We ran DFT-LDA on a (10-11) film of MgB2 (about 11 Å thick, with Sc for the outermost Mg) and found that its work function Φ is 3.97 eV.

When the (001) face of Au-Zn-Sn compound Au₈Zn₂Sn (C2/m, No. 12) (12.8 Å slab) is calculated with HSE, the work function Φ is 4.72 eV.

When the (11-20) face of Mg-Hf-Sn compound MgHfSn₂ (R-3m, No. 166) (8.3 Å slab) is calculated with AM05, the work function Φ is 3.52 eV.

When the (010) face of Ba-Ag-Zn compound BaAg₅Zn₂ (Immm, No. 71) (7.6 Å slab) is calculated with GGA-PBEsol, the work function Φ is 3.71 eV.

When the (001) face of gold tin antimonide AuSn₃Sb (P2₁/c, No. 14) (11.9 Å slab) is calculated with r²SCAN, the work function Φ is 4.25 eV.

When the (001) face of Pd-Au compound Pd₂Au (C2/c, No. 15) (9.2 Å slab) is calculated with DFT-LDA, the work function Φ is 5.80 eV.

When the (100) face of Fe-Pd-Ni compound Fe₄Pd₄Ni₅ (I4/m, No. 87) (4.7 Å slab) is calculated with r²SCAN, the work function Φ is 4.50 eV.

When the (110) face of Ti-Co-Ga compound Ti₂CoGa (P4/mmm, No. 123) (3.9 Å slab) is calculated with v2-sregTM, the work function Φ is 4.12 eV.

When a Bi atom occupying a Sn lattice site (Bi_Sn) in a sheet of zirconium tin sulfide ZrSnS₄ (sublattice concentration 1/6) is calculated with r²SCAN, the work function Φ is 6.83 eV.

We ran HSE on the (001) face of Ni-Bi compound NiBi₂ (Pa-3, No. 205) (9.7 Å slab) and found that its work function Φ is 3.99 eV.

When the (101) face of La-In compound La₅In₃ (I4/mcm, No. 140) (5.5 Å slab) is calculated with r²SCAN, the work function Φ is 2.90 eV.

We ran HSE12 on the (101) surface of Y3CuZn2 (P4/mmm) (13.2 Å film) and found that its work function Φ is 3.54 eV.